{"formula": "TiSi", "sg": "Cmmm", "case": "+1% biaxial strain in the (100) plane", "xc": "DFT-PBEsol", "lattice parameter along the a axis [Å]": 3.584, "lattice parameter b [Å]": 4.150, "unit-cell edge length c [Å]": 3.829, "crystallographic density Dx [g cm⁻³]": 4.429, "average nearest-neighbour interatomic distance [Å]": 2.622, "shortest Si nearest-neighbour distance [Å]": 2.622, "measured": "unstrained TiSi (Pnma): density = 4.21 g/cm³ (X-ray)"}
{"formula": "YScO3", "sg": "Pnma", "case": "+4.5% biaxial strain in the (001) plane", "xc": "DFT-PBE", "lattice parameter along the a axis [Å]": 6.000, "lattice parameter b [Å]": 8.353, "unit-cell edge length c [Å]": 5.262, "crystallographic density Dx [g cm⁻³]": 4.581, "average nearest-neighbour interatomic distance [Å]": 2.152, "shortest O nearest-neighbour distance [Å]": 2.100, "measured": "unstrained YScO3 (perovskite, Pnma): density = 4.931 g/cm³ (from unit-cell volume)"}
{"formula": "Ge₃Sn", "sg": "P-4m2, tetragonal", "xc": "DFT-PBE", "lattice parameter along the a axis [Å]": 4.232, "unit-cell edge length c [Å]": 6.003, "crystallographic density Dx [g cm⁻³]": 5.200, "average nearest-neighbour interatomic distance [Å]": 2.565, "shortest Ge nearest-neighbour distance [Å]": 2.535, "longest Ge bond length in the first coordination shell [Å]": 2.655}
{"formula": "InBAsSb", "sg": "R3m, rhombohedral", "xc": "PBE+D3(BJ)", "lattice parameter along the a axis [Å]": 3.309, "unit-cell edge length c [Å]": 26.47, "crystallographic density Dx [g cm⁻³]": 6.397, "average nearest-neighbour interatomic distance [Å]": 2.295}
{"formula": "TaReMo2P4", "sg": "Pmm2", "case": "+1% biaxial strain in the (001) plane", "xc": "DFT-PBE", "lattice parameter along the a axis [Å]": 3.230, "lattice parameter b [Å]": 3.287, "unit-cell edge length c [Å]": 11.26, "crystallographic density Dx [g cm⁻³]": 9.485, "average nearest-neighbour interatomic distance [Å]": 2.474, "shortest P nearest-neighbour distance [Å]": 2.462}
{"formula": "HgSiN₂", "sg": "P3m1, trigonal", "xc": "DFT-PBE", "lattice parameter along the a axis [Å]": 3.134, "unit-cell edge length c [Å]": 5.958, "crystallographic density Dx [g cm⁻³]": 8.410, "average nearest-neighbour interatomic distance [Å]": 1.863, "shortest N nearest-neighbour distance [Å]": 1.639, "longest N bond length in the first coordination shell [Å]": 1.922}
{"formula": "Al₂NP", "sg": "P3m1, trigonal", "xc": "DFT-r2SCAN", "lattice parameter along the a axis [Å]": 3.463, "unit-cell edge length c [Å]": 5.755, "crystallographic density Dx [g cm⁻³]": 2.749, "average nearest-neighbour interatomic distance [Å]": 2.022, "shortest P nearest-neighbour distance [Å]": 2.243, "longest P bond length in the first coordination shell [Å]": 2.356}
{"formula": "gaspéite (NiCO₃)", "case": "spins ferromagnetic", "xc": "DFT-PBE", "lattice parameter along the a axis [Å]": 4.635, "unit-cell edge length c [Å]": 14.86, "crystallographic density Dx [g cm⁻³]": 4.277, "average nearest-neighbour interatomic distance [Å]": 1.454, "measured": "NiCO3 (calcite type, R-3c): a = 4.608, c = 14.805 Å, density = 4.3886 g/cm³ (299 K, X-ray)"}
{"formula": "Sn₉Si₃O₁₆", "sg": "C222, orthorhombic", "case": "-3% biaxial strain in the (001) plane", "xc": "DFT-r2SCAN", "lattice parameter along the a axis [Å]": 11.40, "lattice parameter b [Å]": 11.62, "unit-cell edge length c [Å]": 5.799, "crystallographic density Dx [g cm⁻³]": 6.091, "average nearest-neighbour interatomic distance [Å]": 1.902, "shortest Si nearest-neighbour distance [Å]": 1.732}
{"formula": "In₂Al₂As₂SbP", "sg": "P1, triclinic", "xc": "DFT-PBE", "lattice parameter along the a axis [Å]": 4.246, "lattice parameter b [Å]": 6.018, "unit-cell edge length c [Å]": 8.508, "crystallographic density Dx [g cm⁻³]": 4.478, "average nearest-neighbour interatomic distance [Å]": 2.524}
{"formula": "Sr₂Ni₃O₅", "sg": "Immm, orthorhombic", "xc": "PBE+U", "lattice parameter along the a axis [Å]": 3.397, "lattice parameter b [Å]": 4.026, "unit-cell edge length c [Å]": 18.44}
{"formula": "Fe₃NiB₄", "sg": "Pmn2₁, orthorhombic", "xc": "DFT-PBEsol", "lattice parameter along the a axis [Å]": 2.945, "lattice parameter b [Å]": 10.61, "unit-cell edge length c [Å]": 3.949, "crystallographic density Dx [g cm⁻³]": 7.253, "average nearest-neighbour interatomic distance [Å]": 1.947, "shortest B nearest-neighbour distance [Å]": 1.786}